SiO2 with ATO topology at 355 K and 0.8 bar, 20% Xe in Kr / VASP (rev-vdW-DF2) / sorption selectivity 15.1
AlPO4 with the CAN topology at 293 K and 3.4 bar, 10% CF4 in N2 / VASP (PBE-D3) / sorption selectivity 6.15